DFT results

[HSE06] O interstitial near the amorphous ZrO₂/amorphous Al₂O₃ interface, 1.2 Å inside amorphous Al₂O₃ from interface 2, 1×Al + 1×O + 1×Zr bonding in charge state 0, 2×Al + 1×Zr in charge state -2 (remark: one site in one model; the defect moves or rebonds away from this site; not converged with the cell's size; its depth differs with its charge; this method missed its lab check): defect level (0/-2) above EV of a-ZrO₂ = 2.16 eV, trap depth below the conduction band of amorphous ZrO₂, 0/-2 transition = 2.90 eV, defect level (0/-2) above EV of a-Al₂O₃ = 1.81 eV, trap depth below the conduction band of amorphous Al₂O₃, 0/-2 transition = 3.63 eV
[TASK] interstitial O near the interface of amorphous ZrO2 on amorphous SiO2, 0.8 Å into the amorphous ZrO2 from interface 1, bonded to 2 O at charge +2, bonded to 3 Zr at charge -2 (remark: one site in one model; the defect moves or rebonds away from this site; not converged with the cell's size; its depth differs with its charge; the same calculation in HSE06 missed its lab check): defect level (+2/0) above EV of a-ZrO₂ = 0.35 eV, defect level (0/-2) above EV of a-ZrO₂ = 1.07 eV